Relaxed structures from a DFT study of Si on Hf's site next to interstitial Li in HfO2 (P21/c)

They can include metastable forms, forms that only their symmetry keeps from distorting, and reference structures, such as a clean host or a free molecule. Many lattices were held, and may come from another functional. Learned potentials proposed many of the starting structures, and made any amorphous part.

A supercell with the defect (47 Hf, 1 Li, 96 O and 1 Si atoms, net moment 1 μB), relaxed in HSE06:
145
Lattice="-4.2489 10.3633 -5.2169 4.2489 10.3633 5.2169 11.0918 -5.1816 -5.2374" pbc="T T T"
Hf 7.744 5.396 -8.937
O 6.167 6.495 -7.949
O 6.657 3.838 -7.773
O 6.667 9.013 -7.735
O 8.486 0.862 -7.038
O 3.382 6.047 -7.032
O 8.477 6.045 -7.041
O 8.487 11.244 -7.048
Hf 5.096 10.148 -6.755
Hf 5.139 4.981 -6.749
Hf 7.296 2.377 -6.337
Hf 2.201 7.545 -6.311
Hf 7.319 7.561 -6.311
O 9.061 3.421 -6.053
O 9.023 -1.732 -6.035
O -1.193 8.648 -6.044
O 3.911 8.638 -6.033
O 9.03 8.65 -6.032
O 3.802 3.522 -5.935
O 10.858 -3.926 -5.354
O 5.869 1.161 -5.387
O 10.862 11.622 -5.358
O 10.846 1.245 -5.347
O 0.611 6.447 -5.334
O 10.847 6.433 -5.34
O 5.724 6.477 -5.344
O 0.605 11.624 -5.298
O 5.754 11.621 -5.34
O 6.336 4.016 -5.216
O 1.113 9.118 -5.122
O 6.222 9.115 -5.113
Si 3.94 3.022 -4.351
O 2.927 6.888 -4.426
O 8.047 6.923 -4.431
O -2.189 12.095 -4.417
O 2.932 12.078 -4.41
O 8.057 12.071 -4.437
O 7.978 1.813 -4.35
Hf 9.775 -2.384 -4.155
Hf -0.469 8.014 -4.158
Hf 4.648 7.989 -4.151
Hf 4.643 13.175 -4.172
Hf 9.769 13.166 -4.16
Hf 9.762 2.813 -4.145
Hf 9.766 7.996 -4.14
Hf -0.467 13.17 -4.125
Li 6.218 2.706 -3.844
Hf 6.866 0.165 -3.693
Hf 11.985 0.21 -3.709
Hf 1.691 5.44 -3.698
Hf 6.861 5.416 -3.714
Hf 11.983 5.393 -3.71
Hf 1.745 10.578 -3.691
Hf 6.885 10.573 -3.708
Hf 11.986 10.584 -3.71
Hf 6.886 15.753 -3.695
O 8.615 -0.873 -3.436
O 3.424 4.279 -3.435
O 8.605 4.341 -3.436
O -1.63 9.511 -3.422
O 3.463 9.483 -3.418
O 8.593 9.502 -3.418
O 8.567 14.617 -3.358
O 3.471 14.68 -3.424
O 5.284 11.681 -2.75
O 10.421 11.7 -2.761
O 10.432 1.334 -2.741
O 0.177 6.526 -2.725
O 5.293 6.519 -2.738
O 10.431 6.524 -2.732
O 0.187 11.702 -2.707
O 5.311 16.852 -2.727
O 5.427 1.266 -2.633
O 5.785 -1.377 -2.517
O 10.898 3.848 -2.514
O 0.666 3.851 -2.504
O 0.669 9.025 -2.503
O 5.782 9.03 -2.506
O 10.901 9.036 -2.5
O 0.669 14.214 -2.485
O 5.762 14.192 -2.521
O 5.909 3.933 -2.406
O 2.503 0.871 -1.82
O 7.683 0.875 -1.796
O 2.511 6.04 -1.841
O 12.733 6.048 -1.83
O 7.646 6.1 -1.826
O 2.489 11.22 -1.803
O 7.608 11.27 -1.798
O 2.492 16.409 -1.805
Hf 4.258 -0.172 -1.555
Hf 4.27 4.943 -1.53
Hf -0.906 4.957 -1.519
Hf 9.327 4.972 -1.544
Hf -0.896 10.138 -1.517
Hf 4.193 10.117 -1.542
Hf 9.351 10.157 -1.516
Hf -0.892 15.335 -1.522
Hf 4.201 15.335 -1.54
Hf 6.318 12.706 -1.179
Hf 1.337 2.382 -1.088
Hf 6.437 2.356 -1.073
Hf 11.553 2.377 -1.098
Hf 1.322 7.537 -1.09
Hf 11.547 7.548 -1.094
Hf 6.449 7.559 -1.095
Hf 1.317 12.733 -1.08
Hf 1.338 17.931 -1.084
O 3.053 3.464 -0.812
O 8.175 3.459 -0.811
O 13.266 3.477 -0.809
O 3.039 8.621 -0.812
O 8.15 8.662 -0.799
O 3.047 13.808 -0.817
O 4.88 6.419 -0.129
O 9.985 6.427 -0.117
O 4.861 11.6 -0.143
O 0.241 3.919 0.109
O 5.34 3.916 0.135
O 10.481 3.925 0.102
O 10.47 9.043 0.115
O 0.253 9.103 0.115
O 5.34 9.098 0.108
O 0.242 14.289 0.124
O 5.331 14.3 0.094
O 0.244 19.474 0.095
O 2.071 6.886 0.785
O 7.168 6.911 0.803
O 12.318 6.868 0.781
O 2.068 12.081 0.802
O 7.054 12.203 0.815
O 2.068 17.278 0.8
Hf 3.779 7.976 1.073
Hf 8.898 7.976 1.074
Hf 3.776 13.172 1.079
Hf 5.999 5.394 1.521
Hf 5.987 10.543 1.542
O 2.614 4.315 1.812
O 2.616 9.482 1.805
O 7.745 9.541 1.767
O 2.615 14.677 1.799
O 4.444 6.528 2.489
O 4.44 11.698 2.485
O 4.934 9.042 2.706
Hf 3.351 10.152 3.688
